Computed values

FeCuCa₂O₃S, (100)-oriented film, ≈8-Å-thick layer
functional: r²SCAN
remark: doubtful: the cell isn't fully relaxed
work function: 3.7 eV

ScIr2Ga4 (R-3m), (0001) surface, 13.8 Å film
functional: PBEsol
work function: 4.2 eV

Ba3Zn4Ge2 (C2/m), (110) surface, 12.4 Å film
functional: r2SCAN+SOC
work function: 3.1 eV

AlScGe (Cmcm), (100) facet, 7.9 Å thick film
functional: mBEEF
work function: 3.9 eV

Sn₃TiSr (P6₃/mmc), (11-20) facet, 10.4 Å thick film
functional: HISS
work function: 4.2 eV

GaCu₂Ni₃ (P-3m1), (10-10) facet, 10.3 Å thick film
functional: r²SCAN
work function: 4.7 eV

YGe (Pnma), (100) facet, 3.9 Å thick film
functional: r2SCAN+rVV10
work function: 2.7 eV

RuNb₂, (001)-oriented film, ≈10-Å-thick layer
functional: MS0
work function: 4.0 eV